{"compound": "Cu2BaGe", "space_group": "Pmmn", "method": "r²SCAN", "bulk modulus [GPa]": 58}
{"compound": "Ir(001) on Nb2O5(111) (B-type pentoxide structure)", "method": "r²SCAN+rVV10", "remark": "this method failed a lab check: a work of adhesion's change between two substrates", "work of separation [J/m²]": 1.28, "work of adhesion (at most twice the metal's surface energy) [J/m²]": 1.28, "contact angle [degrees]": 130}